When the reaction F(g) → F(surface) on molybdenum (110) surface with a half-monolayer (2×1) oxygen overlayer in threefold hollow sites, after adsorption of 3.6 fluorine atoms per square nanometer (1.12 nm² surface cell) is calculated with r2SCAN+rVV10 (remark: this method missed its lab check), the integral reaction energy at this coverage, averaged from zero coverage is -4.96 eV.